Computed values

When GaAgTeSe [I2_12_12_1] is calculated with r2SCAN+rVV10, the density is 5.86 g/cm³, the energy above competing phases is 15 meV/atom and the cohesive energy is 3.25 eV/atom. When Sc2SrO2 [I4/mmm] is calculated with r2SCAN+rVV10, the density is 2.99 g/cm³, the energy above competing phases is 160 meV/atom, the cohesive energy is 5.67 eV/atom and the states at Fermi level is 0.43 per eV per atom. When WBi2O6 [C2/m] is calculated with DFT (r2SCAN), the density is 9.31 g/cm³, the energy above competing phases is 22 meV/atom and the cohesive energy is 5.11 eV/atom. Experiment gives WBi2O6 (Pca21) a density of 9.5 g/cm³. When BeGa2O4 [R-3] is calculated with DFT (r2SCAN), the density is 4.53 g/cm³, the energy above competing phases is 14 meV/atom and the cohesive energy is 5.30 eV/atom.